Computed values

CdFeTe2 (P-4m2, no. 115) | DFT (PBE) (remark: doubtful) | density of states within about 0.4 eV of the Fermi energy 0.691 states/eV per atom